Calculated properties

With r2SCAN, we obtain for Pb2MnI6 (P-31m) (remark: doubtful: it includes the strain energy of another functional's geometry) a formation energy of -0.94 eV/atom.